Calculated properties

With DFT (r2SCAN), we obtain for Ge substituting for Al (next to 3 P and 1 Sb) in Ga2Al2P3Sb (P3m1) (25% Ge) a unit cell dimension a of 4.008 Å, a lattice parameter c of 12.98 Å, an avg. dopant–NN distance (4 neighbors) of 2.461 Å and a change in average atomic volume of 0.832 %.
With DFT (r2SCAN), we obtain for PbSi5Ge6 (P3m1) a unit cell dimension a of 3.977 Å and a lattice parameter c of 19.96 Å.
With DFT (r2SCAN), we obtain for Nb3V2N5 (P-6m2) a unit cell dimension a of 2.878 Å and a lattice parameter c of 13.91 Å.
With DFT (r2SCAN), we obtain for Bi substituting for In in MnCo2InN (P2/m) (1 in 6) (remark: not the ground state) a unit cell dimension a of 3.904 Å, a length of lattice vector b of 3.901 Å, a lattice parameter c of 3.926 Å, an avg. dopant–NN distance (12 neighbors) of 2.812 Å and a change in average atomic volume of 1.386 %.
With DFT (r2SCAN), we obtain for tantalum on the tungsten site in WMo2Cr (P4mm) (1 out of 8) a unit cell dimension a of 3.090 Å, a lattice parameter c of 6.178 Å, an avg. dopant–NN distance (14 neighbors) of 2.870 Å and a change in average atomic volume of 0.364 %.
Calculations on fluorine on the oxygen site (site 2 of 3) in BaV2O6 (barium metavanadate) (C2/m) (1 out of 36) with DFT (PBEsol) yield a unit cell dimension a of 11.77 Å, a length of lattice vector b of 3.782 Å, a lattice parameter c of 7.396 Å, an avg. dopant–NN distance (3 neighbors) of 2.084 Å and a change in average atomic volume of 0.637 %.
With DFT (r2SCAN), we obtain for ruthenium on the iron site in ZrFeZn4 (F-43m) (1 out of 4) a unit cell dimension a of 6.992 Å, an avg. dopant–NN distance (16 neighbors) of 2.937 Å and a change in average atomic volume of 0.468 %.
With DFT (r2SCAN), we obtain for lead on the tin site (site 1 of 2) in Mg2Sn5 (P4/mbm) (doped with 10% lead) a unit cell dimension a of 10.50 Å, a lattice parameter c of 3.285 Å and a change in average atomic volume of 1.682 %.